With r2SCAN+SOC, we obtain for ScHf2N3 (P-3m1) a volume of 11.5 A^3/atom.